Calculated properties

DFT (r2SCAN) predicts that MgZn2O3 [Immm, no. 71] has an electron density of states mass of 0.27 m_e, an effective density of conduction states at 300 K of 3.5e+18 per cm³, a hole mass of 1.3 m_e, a hole density of states mass of 3.8 m_e, an effective density of valence states at 300 K of 1.9e+20 per cm³ and a distance to the next valence band of 0.15 eV.
DFT (r2SCAN) predicts that CsCr(SeO4)2 [P-3, no. 147] has an electron density of states mass of 9.6 m_e, an effective density of conduction states at 300 K of 7.4e+20 per cm³, a distance to the next conduction band of its spin of 0.01 eV, a hole mass of 17 m_e, a hole density of states mass of 13 m_e and an effective density of valence states at 300 K of 1.1e+21 per cm³.
DFT (r2SCAN) predicts that Dy3NSe3 [Pnma, no. 62] has an electron density of states mass of 0.67 m_e, an effective density of conduction states at 300 K of 1.4e+19 per cm³, a distance to the next conduction band of 0.19 eV, a hole mass of 0.94 m_e, a hole density of states mass of 2.2 m_e and an effective density of valence states at 300 K of 8.4e+19 per cm³.
r2SCAN+rVV10 gives Cs2CoPt2Se4 [Fmmm, no. 69] an electron density of states mass of 4.2 m_e, an effective density of conduction states at 300 K of 2.1e+20 per cm³, a distance to the next conduction band of its spin of 0.16 eV, a hole mass of 12 m_e, a hole density of states mass of 9.8 m_e and an effective density of valence states at 300 K of 7.7e+20 per cm³.
r2SCAN+rVV10 predicts that C19H16ClNO2 [P-1] has an electron density of states mass of 10 m_e, an effective density of conduction states at 300 K of 8.2e+20 per cm³, a distance to the next conduction band of 0.11 eV, a hole mass of 9.5 m_e, a hole density of states mass of 10 m_e and an effective density of valence states at 300 K of 7.9e+20 per cm³.
DFT (r2SCAN) gives BaGe2F6 [C2/c, no. 15] an electron density of states mass of 3.6 m_e, an effective density of conduction states at 300 K of 1.7e+20 per cm³, a distance to the next conduction band of 0.30 eV, a hole mass of 3.5 m_e, a hole density of states mass of 4.1 m_e and an effective density of valence states at 300 K of 2.1e+20 per cm³.
DFT (r2SCAN) gives Na2PbP2O7 [P-1] an electron density of states mass of 1.6 m_e, an effective density of conduction states at 300 K of 4.9e+19 per cm³, a distance to the next conduction band of 0.40 eV, a hole mass of 4.4 m_e, a hole density of states mass of 6.2 m_e and an effective density of valence states at 300 K of 3.9e+20 per cm³.
DFT (r2SCAN) predicts that Sr3P4O13 [P-1, no. 2] has an electron density of states mass of 0.49 m_e, an effective density of conduction states at 300 K of 8.7e+18 per cm³, a distance to the next conduction band of 1.39 eV, a hole mass of 7.8 m_e, a hole density of states mass of 12 m_e and an effective density of valence states at 300 K of 1e+21 per cm³.
DFT (r2SCAN) predicts that K2SbB3O8 [P2_1/c, no. 14] has an electron density of states mass of 0.72 m_e, an effective density of conduction states at 300 K of 1.5e+19 per cm³, a distance to the next conduction band of 0.32 eV, a hole mass of 31 m_e, a hole density of states mass of 17 m_e and an effective density of valence states at 300 K of 1.8e+21 per cm³.
r2SCAN+rVV10 gives KPSeS2 [Immm] an electron density of states mass of 1.7 m_e, an effective density of conduction states at 300 K of 5.8e+19 per cm³, a distance to the next conduction band of 0.60 eV, a hole mass of 1.1 m_e, a hole density of states mass of 2.9 m_e and an effective density of valence states at 300 K of 1.2e+20 per cm³.
r2SCAN+rVV10 predicts that SrBiSe3 [P2_12_12_1, no. 19] has an electron density of states mass of 0.80 m_e, an effective density of conduction states at 300 K of 1.8e+19 per cm³, a distance to the next conduction band of 0.00 eV, a hole mass of 1.4 m_e, a hole density of states mass of 1.6 m_e and an effective density of valence states at 300 K of 5.2e+19 per cm³.
DFT (r2SCAN) predicts that LiMg4Fe2H13 [P63/mmc] has an electron density of states mass of 2.2 m_e, an effective density of conduction states at 300 K of 8.3e+19 per cm³, a distance to the next conduction band of 0.00 eV, a hole mass of 15 m_e, a hole density of states mass of 22 m_e and an effective density of valence states at 300 K of 2.7e+21 per cm³.
DFT (r2SCAN) predicts that Na3LiTi2Si4O14·2H2O [C2/c, no. 15] has an electron density of states mass of 30 m_e, an effective density of conduction states at 300 K of 4.1e+21 per cm³, a distance to the next conduction band of 0.00 eV, a hole mass of 22 m_e, a hole density of states mass of 19 m_e and an effective density of valence states at 300 K of 2e+21 per cm³.
DFT (r2SCAN) predicts that MgHfO3 [R-3, no. 148] has an electron density of states mass of 12 m_e, an effective density of conduction states at 300 K of 1e+21 per cm³, a distance to the next conduction band of 0.25 eV, a hole mass of 4.4 m_e, a hole density of states mass of 19 m_e and an effective density of valence states at 300 K of 2.1e+21 per cm³.
r2SCAN+rVV10 predicts that Cs3AlP2 [P2_1/c, no. 14] has an electron density of states mass of 0.39 m_e, an effective density of conduction states at 300 K of 6.2e+18 per cm³, a distance to the next conduction band of 0.25 eV, a hole mass of 10 m_e, a hole density of states mass of 7.1 m_e and an effective density of valence states at 300 K of 4.7e+20 per cm³.
r2SCAN+rVV10 gives PdNpI6 [C2/m, no. 12] an electron density of states mass of 4.6 m_e, an effective density of conduction states at 300 K of 2.5e+20 per cm³, a distance to the next conduction band of its spin of 0.06 eV, a hole mass of 2.1 m_e, a hole density of states mass of 9.6 m_e and an effective density of valence states at 300 K of 7.5e+20 per cm³.
r2SCAN+rVV10 predicts that K2CeScSe4 [P2/m] has an electron density of states mass of 0.83 m_e, an effective density of conduction states at 300 K of 1.9e+19 per cm³, a distance to the next conduction band of its spin of 0.10 eV, a distance to the conduction bottom of the other spin of 0.05 eV, a hole density of states mass of 14 m_e and an effective density of valence states at 300 K of 1.4e+21 per cm³.
DFT (r2SCAN) gives Ba3MgGe2O8 [P-3] an electron density of states mass of 0.41 m_e, an effective density of conduction states at 300 K of 6.5e+18 per cm³, a distance to the next conduction band of 0.91 eV, a hole mass of 6.1 m_e, a hole density of states mass of 6.8 m_e and an effective density of valence states at 300 K of 4.5e+20 per cm³.
DFT (r2SCAN) predicts that Cm4VO4Se4 [C2/m] has an electron density of states mass of 9.8 m_e, an effective density of conduction states at 300 K of 7.7e+20 per cm³, a distance to the next conduction band of its spin of 0.00 eV, a hole mass of 2.0 m_e, a hole density of states mass of 5.6 m_e and an effective density of valence states at 300 K of 3.4e+20 per cm³.
DFT (r2SCAN) predicts that NaScGe2O6 pyroxene has an electron density of states mass of 0.49 m_e, an effective density of conduction states at 300 K of 8.7e+18 per cm³, a distance to the next conduction band of 1.32 eV, a hole mass of 4.5 m_e, a hole density of states mass of 4.6 m_e and an effective density of valence states at 300 K of 2.5e+20 per cm³.
r2SCAN+rVV10 predicts that C11H13ClN2O [P-1] has an electron density of states mass of 8.5 m_e, an effective density of conduction states at 300 K of 6.2e+20 per cm³, a distance to the next conduction band of 0.27 eV, a hole mass of 9.1 m_e, a hole density of states mass of 7.3 m_e and an effective density of valence states at 300 K of 5e+20 per cm³.
r2SCAN+rVV10 predicts that C13H12F3NO2 [P21] has an electron density of states mass of 6.7 m_e, an effective density of conduction states at 300 K of 4.4e+20 per cm³, a distance to the next conduction band of 0.00 eV, a hole mass of 29 m_e, a hole density of states mass of 11 m_e and an effective density of valence states at 300 K of 8.7e+20 per cm³.
DFT (r2SCAN) predicts that Na5Li3Ti5O14 [P1, no. 1] has an electron density of states mass of 8.6 m_e, an effective density of conduction states at 300 K of 6.3e+20 per cm³, a distance to the next conduction band of 0.01 eV, a hole mass of 4.0 m_e, a hole density of states mass of 6.4 m_e and an effective density of valence states at 300 K of 4.1e+20 per cm³.
r2SCAN+rVV10 predicts that In(IO3)3 [R-3] has an electron density of states mass of 1.0 m_e, an effective density of conduction states at 300 K of 2.5e+19 per cm³, a distance to the next conduction band of 0.67 eV, a hole mass of 5.5 m_e, a hole density of states mass of 12 m_e and an effective density of valence states at 300 K of 1e+21 per cm³.